Calculations on HfMnCoSn (space group F-43m) (on the lattice of TiMnCoSn) with r2SCAN yield a mean nearest-neighbour (NN) spacing of 2.608 Å and a ⟨dNN⟩ (Hf site, 8-fold coordination) of 2.608 Å.
With PBEsol, we obtain for TiNbMo14 (space group Cmmm, orthorhombic) (uniaxial [001] strain of +3%) (remark: doubtful) an elastic strain energy of 11.71 meV per atom.
Calculations on FeAlO4 (space group I4_1md, tetragonal) with OFR2 yield a D(E) averaged from about 0.4 eV below to about 0.4 eV above EF of 0.253 states/eV per atom and a highest spin magnetic moment among all atomic sites of 2.093 μ_B.
With HISS, we obtain for Al2TaC2 (space group Immm, orthorhombic) a volume per atom of 11.7 Å³/atom.